Simulation summary

Crystal	Space group	Functional	Mean atomic volume [Å^3/atom]
hafnium tin carbide MAX phase	-	r2SCAN+rVV10	17
Ba1 H3 Sr1	Pm-3m, No. 221	BEEF-vdW	21